DFT results

When H scission step SiHOC(CF3)(CHC(CF3)(O))* → SiOC(CF3)(CHC(CF3)(O))* + H* on the (0001) facet of Ru is calculated with rev-vdW-DF2 (remark: not checked against measurements), the reaction energy with each species adsorbed separately is -0.33 eV.